According to RPBE, RuMo₃B₃(130) surface (Cmcm, orthorhombic) has an adsorption energy of H by RPBE of -0.832 eV, an adsorption energy of CO by RPBE of -1.80 eV and an adsorption energy of H less that of CO by RPBE of 0.97 eV.
At the RPBE level, C36 NbZn2 (P63/mmc) shows an adsorption energy of H by RPBE of -0.69 eV, an adsorption energy of OH by RPBE of -1.362 eV and an adsorption energy of H less that of OH by RPBE of 0.68 eV.
At the RPBE level, the (110) surface of ScFe4Si2 (Pnnm) shows an adsorption energy of H by RPBE of -0.60 eV, an adsorption energy of S by RPBE of -2.31 eV and an adsorption energy of H less that of S by RPBE of 1.72 eV.
According to RPBE, gallium(III) antimonide(110) surface (remark: relaxed again to a volume 9% larger than its try's) has an adsorption energy of H by RPBE of 0.69 eV.
According to RPBE, Ga₄Ti₃Hf₂(30-2) surface (P2₁/c, monoclinic) has an adsorption energy of H by RPBE of -1.091 eV.
According to RPBE, Hf₃ScSi₄(012) surface (Pm, monoclinic) has an adsorption energy of H by RPBE of -0.137 eV, an adsorption energy of CO by RPBE of -1.03 eV and an adsorption energy of H less that of CO by RPBE of 0.89 eV.
At the RPBE level, Fe₆TiGe₆(0001) surface (P6/mmm, hexagonal) shows an adsorption energy of H by RPBE of -0.37 eV, an adsorption energy of OH by RPBE of 0.33 eV and an adsorption energy of H less that of OH by RPBE of -0.69 eV.
According to RPBE, the (011) surface of CaYMg6 (Amm2) has an adsorption energy of H by RPBE of -0.42 eV.
According to RPBE, Pd₃Se₈(10-11) surface (R-3, rhombohedral) has an adsorption energy of H by RPBE of 0.05 eV, an adsorption energy of O by RPBE of 1.89 eV and an adsorption energy of H less that of O by RPBE of -1.84 eV.
At the RPBE level, dimagnesium silicide(111) surface (Fm-3m, cubic) shows an adsorption energy of H by RPBE of 0.93 eV.
According to RPBE, V₅Se₄(20-1) surface (C2/m, monoclinic) has an adsorption energy of H by RPBE of 0.48 eV, an adsorption energy of OH by RPBE of -0.32 eV and an adsorption energy of H less that of OH by RPBE of 0.81 eV.
At the RPBE level, GaMg₄Li₃ (R-3m, rhombohedral) shows an adsorption energy of H by RPBE of -0.352 eV, an adsorption energy of CO by RPBE of -0.23 eV and an adsorption energy of H less that of CO by RPBE of -0.13 eV.
According to RPBE, full-Heusler SnMnPd₂(110) surface (slab: large) has an adsorption energy of H by RPBE of -0.19 eV, an adsorption energy of CO by RPBE of -0.626 eV and an adsorption energy of H less that of CO by RPBE of 0.44 eV.
At the RPBE level, cubic Mo₄GaS₈(100) surface shows an adsorption energy of H by RPBE of 0.36 eV.
At the RPBE level, AuPd(01-12) surface (R-3m, rhombohedral) shows an adsorption energy of H by RPBE of -0.29 eV, an adsorption energy of O by RPBE of 2.02 eV and an adsorption energy of H less that of O by RPBE of -2.31 eV.
At the RPBE level, Sn₃Zr₅O (P6₃/mcm, hexagonal) shows an adsorption energy of H by RPBE of -0.997 eV.